* one Br atom on free-standing graphene with a four-atom hole (one C and its three neighbours), at the landing position: r2SCAN+rVV10 harmonic wavenumber of the guest with the sheet held still (highest mode) 172 cm-1